r2SCAN predicts that Fe₄Ni₃ in R3m has a unit cell dimension a of 2.524 angstrom, a c-axis lattice parameter of 43.28 angstrom, a mass density of 8.331 g/cc, an average nearest-neighbor distance of 2.496 angstrom and a minimum interatomic distance of 2.482 angstrom.

r2SCAN gives B₅N₄P in I4̄ a unit cell dimension a of 6.046 angstrom and a c-axis lattice parameter of 3.822 angstrom.

r2SCAN predicts that Pd substituting for Ag in chalcopyrite AgGaSe₂ in I4̄2d (1 in 10) has a unit cell dimension a of 6.022 angstrom, a c-axis lattice parameter of 10.89 angstrom, an avg. dopant–NN distance (4 neighbors) of 2.544 angstrom and a ΔV_atom/V_atom of -0.748 %.

r2SCAN gives Al substituting for Sb in YGa₂Sb in P4/mmm (1 in 8) a unit cell dimension a of 4.495 angstrom, a c-axis lattice parameter of 4.282 angstrom, an avg. dopant–NN distance (12 neighbors) of 3.007 angstrom and a ΔV_atom/V_atom of -1.440 %.

r2SCAN predicts that Mg₂La₄HgSn in Pmmm has a unit cell dimension a of 4.277 angstrom, a b lattice parameter of 7.440 angstrom, a c-axis lattice parameter of 7.739 angstrom, a mass density of 6.228 g/cc, an average nearest-neighbor distance of 3.405 angstrom and a mean nearest-neighbour (NN) distance of magnesium for a coordination number of 14 of 3.683 angstrom.

HSE06 predicts that IrPTe in Pca2₁ has a unit cell dimension a of 6.029 angstrom, a b lattice parameter of 6.057 angstrom, a c-axis lattice parameter of 6.022 angstrom, a mass density of 10.59 g/cc, an average nearest-neighbor distance of 2.417 angstrom and a minimum interatomic distance of 2.378 angstrom.

HSE06 gives a sheet of Pt3PdSe8 a unit cell dimension a of 7.375 angstrom and a geometric thickness (center to center of the outermost atoms) of 2.613 angstrom.

r2SCAN gives VRu₄Ge₃ in I4/mmm a unit cell dimension a of 4.239 angstrom and a c-axis lattice parameter of 12.05 angstrom.

r2SCAN gives Ge substituting for Si in Co₂AlSi₂ in P3̄m1 (1 in 18) a unit cell dimension a of 3.900 angstrom, a c-axis lattice parameter of 4.591 angstrom, an avg. dopant–NN distance (11 neighbors) of 2.581 angstrom and a ΔV_atom/V_atom of 0.515 %.

r2SCAN gives Hf₂N₂O in C2/m a unit cell dimension a of 13.59 angstrom, a b lattice parameter of 3.239 angstrom, a c-axis lattice parameter of 8.124 angstrom, a mass density of 11.36 g/cc, an average nearest-neighbor distance of 2.114 angstrom and a β (conventional cell) of 100.4 deg.

r2SCAN gives VAuNi4 in F-43m a unit cell dimension a of 6.590 angstrom, a mass density of 11.21 g/cc, an average nearest-neighbor distance of 2.458 angstrom and a mean nearest-neighbour (NN) distance of gold for a coordination number of 16 of 2.763 angstrom.

r2SCAN predicts that W substituting for Sc in ScHfSb in P4/nmm (1 in 8) has a unit cell dimension a of 4.211 angstrom, a c-axis lattice parameter of 7.680 angstrom, an avg. dopant–NN distance (5 neighbors) of 2.913 angstrom and a ΔV_atom/V_atom of -0.614 %.

r2SCAN predicts that Ga substituting for As (next to 6 Nb) in TaNbCAs in P-6m2 (1 in 8) has a unit cell dimension a of 3.328 angstrom, a c-axis lattice parameter of 11.92 angstrom, an avg. dopant–NN distance (6 neighbors) of 2.703 angstrom and a ΔV_atom/V_atom of -0.063 %.

r2SCAN gives RbMg₄Bi₃ in P4/mmm a unit cell dimension a of 4.797 angstrom and a c-axis lattice parameter of 11.45 angstrom.

r2SCAN gives CoPt₇Ni₆ in C2/m a unit cell dimension a of 8.147 angstrom, a b lattice parameter of 3.830 angstrom and a c-axis lattice parameter of 12.03 angstrom.

r2SCAN predicts that SrAu4Sb in F-43m has a unit cell dimension a of 8.045 angstrom.